First-principles data

Crystal & Method & Remark & Rate per path of hopping on the terrace (25 °C) [s⁻¹] & Rate per path of hopping on the terrace (100 °C) [s⁻¹] \\
\hline
single Zn adatom at an A step (with a square microfacet) of Ir(111) & transition-state theory on PBEsol with r²SCAN+rVV10's prefactor & the same calculation in r2SCAN+rVV10 missed its lab check on barriers & 1.4e+10 & 3.8e+10 \\